DFT results

Task: estimate the TASK result for AlBiS<sub>2</sub> (aluminum bismuth sulfide) (#13).
Answer: density of states within about 0.2 eV of the Fermi energy 0.087 states/eV per atom

Q: What does r2SCAN+D3(BJ)-ATM give for neutral antisite Se on the S sublattice (site 1 of 4) in ordered CdS<sub>0.5</sub>Se<sub>0.5</sub> (#160) (48-atom cell, from the pure elements)?
A: The formation energy E<sub>f</sub> is 0.19 eV.